crystal, space group, functional, density of states N(E) averaged over approximately EF ± 0.4 eV [states/eV per atom]
Ta3TiC3Si, Cm, MN15-L, 0.303